Calculated properties

MgMnHfSe₄ (space group Imma, no. 74), Bi on the Mn site (BiMn), sublattice concentration 1/4 by r2SCAN → lattice constant a 7.967 Å, lattice constant b 7.801 Å, lattice constant c 11.32 Å, mean distance from the doped site to its 6 nearest neighbours 2.889 Å, change in volume per atom 2.179 %
Ca5In (space group P4/mmm), Ag substituting for In, 1 in 4 by r2SCAN (remark: doubtful: the k-mesh, or the interpolation on it, may be too coarse) → lattice constant a 3.857 Å, lattice constant c 15.25 Å, mean distance from the doped site to its 8 nearest neighbours 3.260 Å
La₂InGe₂ (space group P4/mbm, no. 127), Hg on the In site (HgIn), sublattice concentration 1/6 by r2SCAN → lattice constant a 7.736 Å, lattice constant c 4.429 Å, mean distance from the doped site to its 4 nearest neighbours 3.141 Å, change in volume per atom 0.069 %
MnNiN2 (space group I-42d), Pt substituting for Ni, 1 in 8 by r2SCAN → lattice constant a 4.305 Å, lattice constant c 8.467 Å, mean distance from the doped site to its 4 nearest neighbours 2.056 Å, change in volume per atom 1.825 %
sphalerite ZnTe, vanadium on the Zn site, 25% V-doped by r2SCAN → lattice constant a 6.162 Å, mean distance from the doped site to its 4 nearest neighbours 2.695 Å, change in volume per atom 2.373 %
LaCuIn (space group P31m, no. 157), Sn on the In site (SnIn), sublattice concentration 1/9 by r2SCAN → lattice constant a 7.573 Å, lattice constant c 4.264 Å, mean distance from the doped site to its 12 nearest neighbours 3.206 Å, change in volume per atom 0.024 %
CaIr2Zn4 (space group I4/mmm) by r2SCAN → lattice constant a 6.339 Å, lattice constant c 5.439 Å, density 10.42 g/cm³, mean distance to the nearest neighbour 2.564 Å, shortest distance between two atoms 2.469 Å
Pb2STe (space group P1), Se substituting for S (site 2 of 3), 1 in 6 by PBEsol → lattice constant a 4.376 Å, lattice constant b 7.588 Å, lattice constant c 11.57 Å, mean distance from the doped site to its 6 nearest neighbours 3.065 Å, change in volume per atom 0.805 %
In₂AlSb₃ (space group P1, no. 1) by PBEsol → lattice constant a 4.312 Å, lattice constant b 4.315 Å, lattice constant c 8.487 Å
TiRh₃ (space group Pm3̄m, no. 221), Ca on the Rh site (CaRh), sublattice concentration 1/24 by r2SCAN → lattice constant a 3.852 Å, mean distance from the doped site to its 12 nearest neighbours 2.830 Å, change in volume per atom 2.439 %
TiNiSnS₃, As on the Sn site (AsSn) in a sheet, sublattice concentration 1/6 by r2SCAN → lattice constant a 3.525 Å, lattice constant b 9.597 Å, height between the outermost atoms 6.109 Å, mean distance from the doped site to its 3 nearest neighbours 2.602 Å, change in area per atom 0.383 %
Heusler Co₂MnGa, As on the Mn site (AsMn), 12.5% As-doped by PBEsol → lattice constant a 5.649 Å, mean distance from the doped site to its 8 nearest neighbours 2.397 Å, change in volume per atom 0.835 %
L10 MnAl, vanadium on the Al site, sublattice concentration 1/16 by r2SCAN (remark: doubtful) → lattice constant a 2.734 Å, lattice constant c 3.582 Å, mean distance from the doped site to its 12 nearest neighbours 2.664 Å, change in volume per atom -0.073 %
Ga2Al3As5 (space group C2) by r2SCAN → lattice constant a 12.69 Å, lattice constant b 5.674 Å, lattice constant c 8.971 Å
cubic InAs (space group F4̄3m, no. 216), Mn on the In site (MnIn), 12.5% Mn-doped by r2SCAN → lattice constant a 6.062 Å, mean distance from the doped site to its 4 nearest neighbours 2.520 Å, change in volume per atom -2.279 %
Ge2N2O (space group Cmc21), Au substituting for Ge, 1 in 12 by r2SCAN → lattice constant a 9.389 Å, lattice constant b 5.795 Å, lattice constant c 5.141 Å, mean distance from the doped site to its 4 nearest neighbours 2.055 Å, change in volume per atom 1.160 %
Mg₃RhAg₂ (space group P3̄m1, no. 164) by r2SCAN → lattice constant a 4.547 Å, lattice constant c 11.21 Å
CsSrCl3 (space group P4/mbm) by HSE06 → lattice constant a 7.909 Å, lattice constant c 5.763 Å, density 3.011 g/cm³, mean distance to the nearest neighbour 3.018 Å, mean distance from Cs to its 8 nearest neighbours 3.770 Å
Mg₂GaPN₄ (space group Pmn2₁, no. 31), Cu on the Mg site (CuMg), 25% Cu-doped by r2SCAN → lattice constant a 6.072 Å, lattice constant b 5.637 Å, lattice constant c 5.071 Å, mean distance from the doped site to its 4 nearest neighbours 2.036 Å, change in volume per atom -1.221 %
hexagonal K3Bi (space group P63/mmc), Sn substituting for Bi, 1 in 6 by r2SCAN → lattice constant a 6.179 Å, lattice constant c 11.06 Å, mean distance from the doped site to its 11 nearest neighbours 3.864 Å, change in volume per atom 1.057 %
Zr₃Ti₂N₅ (space group Immm, no. 71) by r2SCAN → lattice constant a 3.143 Å, lattice constant b 4.476 Å, lattice constant c 15.77 Å, density 6.582 g/cm³, mean distance to the nearest neighbour 2.186 Å, shortest distance between two atoms 2.132 Å
Ca₂Ru₂O₇ (space group Imma, no. 74) by PBEsol (remark: doubtful) → lattice constant a 7.110 Å, lattice constant b 10.03 Å, lattice constant c 7.346 Å
AlNi₆Cu (space group P4/mmm, no. 123) by r2SCAN → lattice constant a 3.510 Å, lattice constant c 7.042 Å, density 8.474 g/cm³, mean distance to the nearest neighbour 2.479 Å, mean distance from Al to its 12 nearest neighbours 2.489 Å
FeNi2, (001) film, about 9 Å thick by PBEsol → lattice constant a 3.493 Å, lattice constant b 10.48 Å, mean distance to the nearest neighbour 2.419 Å, height between the outermost atoms 6.976 Å